crystal & space group & case & theory & theoretical energy of the absorption threshold above the fundamental gap [eV] & optical constant n at 1310 nm & birefringence at 1310 nm \\
\hline
In4Te7Se3 & Pm, monoclinic & gap: HSE06, wavelength: 1310, thickness: 500 & an independent-particle absorption spectrum (r2SCAN+rVV10, shifted to HSE06's gap) & 0.21 & 3.49 & 0.767 \\